{"compound": "Hf3Zr3VBi2", "space_group": "P31m", "system": "neutral Zr-on-Bi antisite, 27-atom cell, from the pure elements", "method": "GGA-PBEsol", "formation energy [eV]": 2.24}
{"compound": "K2MgC2O6", "space_group": "R-3m", "system": "Ga substituting for Mg, 1 in 4", "method": "DFT-LDA", "net spin moment of the cell [μB]": 1, "largest spin moment on one atom [μB]": 0.419}